Calculated properties

Formula  Symmetry  Case  Method  Remark  Specific surface energy [J m-2]
Al5GaN6  P31m  (10-10) surface plane, 9.4 Å film  LDA  doubtful: it includes the strain energy of another functional's geometry  2.7